First-principles data

DyCu4In3O8 [R-3m, #166], temperature: 300, grain: 50 | HSE06 | HSE06-BTE average κ_lat at 300 K with no isotope scattering: 16.07 W/m·K | 4ph share of the total scattering rate of heat-carrying phonons at 300 K (HSE06 phonon BTE): 8.0 % | phonon mean free path at 50% cumulative lattice thermal conductivity at 300 K (BTE, HSE06): 115.8 nm | bulk-normalised phonon thermal conductivity κ_ph/κ_ph,bulk at grain size d = 50 nm and T = 300 K (HSE06): 39 %